## Zr6In2N in Fm-3m, O substituting for N, 1 in 4
LDA results
electronic DOS in a window of about ±0.4 eV centered on the Fermi energy: 0.944 states/eV per atom

## Mg$_{3}$Y$_{3}$RhCuZn in P3, Rh$_\text{Mg}^{×}$, 27-atom simulation cell
r²SCAN+SOC results
electronic DOS in a window of about ±0.4 eV centered on the Fermi energy: 0.707 states/eV per atom

## NiMn$_{2}$Te$_{4}$ in I4$_{1}$/amd, Al$_\text{Ni}$, on 1 of 4 sublattice sites
PBEsol results
electronic DOS in a window of about ±0.4 eV centered on the Fermi energy: 0.714 states/eV per atom
spin polarization P close to the Fermi level: -8.71 %
cell spin magnetic moment: 23.41 μ_B
max. atomic spin moment m$_{s}$: 3.153 μ_B

## SrAg$_{2}$GeSi in I4mm
optB88-vdW results
electronic DOS in a window of about ±0.4 eV centered on the Fermi energy: 0.310 states/eV per atom

## CuCo$_{3}$Ni$_{2}$S$_{8}$ in R3m, Cu$_\text{Ni}^{×}$ (6-fold site), 28-atom simulation cell
PBEsol results
electronic DOS in a window of about ±0.4 eV centered on the Fermi energy: 0.540 states/eV per atom

## PtSi2 in Pnnm
r2SCAN results
remark: doubtful: the k-mesh, or the interpolation on it, may be too coarse
electronic DOS in a window of about ±0.4 eV centered on the Fermi energy: 0.302 states/eV per atom

## KNp$_{2}$Se$_{6}$ in Immm, Ba$_\text{K}$, on 1 of 4 sublattice sites
PBEsol results
electronic DOS in a window of about ±0.4 eV centered on the Fermi energy: 1.364 states/eV per atom
spin polarization P close to the Fermi level: 93.52 %
max. atomic spin moment m$_{s}$: 3.131 μ_B

## La$_{2}$Pt$_{3}$HfGe$_{4}$ in C222, Si$_\text{Ge}$ (site 1 of 3), on 1 of 12 sublattice sites
r2SCAN results
electronic DOS in a window of about ±0.4 eV centered on the Fermi energy: 0.346 states/eV per atom

## Nb4W3 in C2/m
r2SCAN results
electronic DOS in a window of about ±0.4 eV centered on the Fermi energy: 0.757 states/eV per atom

## La$_{2}$Fe$_{2}$GeSi in P4mm
HISS+SOC results
electronic DOS in a window of about ±0.4 eV centered on the Fermi energy: 0.621 states/eV per atom

## Ir$_{2}$RhAl$_{8}$ in Immm
LDA results
electronic DOS in a window of about ±0.4 eV centered on the Fermi energy: 0.263 states/eV per atom

## VMnGa in I4mm, neutral V vacancy, 27-atom cell
r2SCAN results
electronic DOS in a window of about ±0.4 eV centered on the Fermi energy: 0.687 states/eV per atom